Calculated properties

Within hybrid DFT (HSE06), an antimony atom occupying a tellurium lattice site in MgZn3Se3Te [#156] (1/4 substitution) (remark: doubtful) is found to have a calculated widest gap in the density of states around E_F of 0.903 eV, a net μ_spin per cell of 0.000 Bohr magnetons and a largest on-site spin moment of 0.000 Bohr magnetons.

Within DFT (r2SCAN), Fe substituting for Ir in Ca4IrO6 [R-3c] (1 in 4) is found to have a calculated widest gap in the density of states around E_F of 0.947 eV and a calculated electronic gap between occupied and empty levels of 0.000 eV.

Within hybrid DFT (HSE06), Ta substituting for V (site 1 of 3) in NbV3O10 [Pm] (8.33% Ta) is found to have a calculated widest gap in the density of states around E_F of 3.274 eV and a calculated electronic gap between occupied and empty levels of 3.274 eV.

Within DFT (r2SCAN), AgGeAsO5 [C2/c] is found to have a calculated widest gap in the density of states around E_F of 1.077 eV and a calculated electronic gap between occupied and empty levels of 1.077 eV.